Simulation summary

| formula | system | method | remark | base-10 logarithm of the reaction rate in s⁻¹ per unoccupied site, starting from the gaseous reactant at 1 Torr and 25 °C | base-10 logarithm of the reaction rate in s⁻¹ per unoccupied site, starting from the gaseous reactant at 1 Torr and 250 °C | base-10 logarithm of the reaction rate in s⁻¹ per unoccupied site, starting from the gaseous reactant at 1 Torr and 600 °C | log10 of the forward rate constant (s⁻¹) at 25 °C, starting from the adsorbed reactant | log10 of the forward rate constant (s⁻¹) at 250 °C, starting from the adsorbed reactant | log10 of the forward rate constant (s⁻¹) at 600 °C, starting from the adsorbed reactant |
|---|---|---|---|---|---|---|---|---|---|
| (2×1)-reconstructed Si(100) surface with each dimer atom capped by a single F | etch step (*Si)2(*SiF)SiF + H2O(g) → (*Si)2SiF(OH) + *SiHF (H2O breaking the Si-Si dimer bond), 1.18 nm² cell | transition-state theory on HSE06-D3(BJ)//r2SCAN+rVV10 with a ωB97M-V cluster correction | r2SCAN+rVV10 missed its lab check on barriers | -9.4 | -4.4 | -1.6 | -6.8 | 1.2 | 5.4 |